Computed values

the reaction Pt(CH3)2(Cp)* → Pt(CH3)(Cp)* + CH3* on Si-terminated PtSi(011) (axes b < a < c)
functional: rev-vdW-DF2
transition-state imaginary-mode wavenumber with immobile slab atoms, sign dropped: 140 1/cm
Bader charge on the adsorbate in the transition state (net): -1.43 e